{"compound": "a-Ga₂O₃", "system": "Ga atom (bonded to 4 O; to 5 O without the defect; 2.12 Å from the defect) at an O vacancy (charge 0; the missing O was bonded to 4 Ga; nearest metals Ga at 1.4 Å, Ga at 2.0 Å, Ga at 2.1 Å, Ga at 2.2 Å and Ga at 3.4 Å)", "method": "r²SCAN", "remark": "such values missed their lab check; a learned potential made the glass", "⁷¹Ga quadrupolar coupling constant C_Q [MHz]": -17.6, "EFG asymmetry parameter η": 0.66}
{"compound": "amorphous 1:3:6 indium-gallium-zinc oxide", "system": "Ga atom (bonded to 4 O; 2.48 Å from the defect) at an O vacancy holding two H (charge 0; as two H on metals; the missing O was bonded to 1 In, 1 Ga and 2 Zn; nearest metals Ga at 1.8 Å, Zn at 1.8 Å, Zn at 2.5 Å, In at 2.9 Å and Zn at 3.5 Å)", "method": "LAK on r²SCAN geometries", "remark": "such values missed their lab check; a learned potential made the glass; includes a lasting rearrangement of the glass; the sign means little, as η is near 1", "⁷¹Ga quadrupolar coupling constant C_Q [MHz]": -17.0}
{"compound": "a-InGaZnO₄ cooled at a rate of 270 × 10¹² K/s", "system": "Ga atom (bonded to 5 O; 2.57 Å from the defect) at interstitial H (charge -1; as a hydroxyl; nearest metals Ga at 2.5 Å, Ga at 2.6 Å, Zn at 2.6 Å, In at 2.7 Å and Ga at 2.8 Å)", "method": "LAK on r²SCAN geometries", "remark": "such values missed their lab check; a learned potential made the glass; it may ionize in a larger cell; metals trap two of the electrons, and in HSE06 such forms are almost never as stable as charge +1; includes a lasting rearrangement of the glass", "⁷¹Ga quadrupolar coupling constant C_Q [MHz]": 28.0}
{"compound": "amorphous 1:3:2 indium-gallium-zinc oxide", "system": "Ga atom (bonded to 4 O at 1.84 to 1.88 Å), quenched, defect-free, sample ID 4", "method": "r²SCAN", "remark": "such values missed their lab check; a learned potential made the glass", "⁷¹Ga quadrupolar coupling constant C_Q [MHz]": -17.1, "EFG asymmetry parameter η": 0.07}
{"compound": "amorphous In-Ga-Zn oxide (In:Ga:Zn = 2:3:1)", "system": "Ga atom (bonded to 4 O; 3.66 Å from the defect) at interstitial H (charge +1; as a hydroxyl; nearest metals Ga at 2.4 Å, Zn at 2.8 Å, In at 2.8 Å, In at 3.4 Å and In at 3.5 Å)", "method": "HSE06 on r²SCAN geometries", "remark": "such values missed their lab check; a learned potential made the glass", "⁷¹Ga quadrupolar coupling constant C_Q [MHz]": 24.5}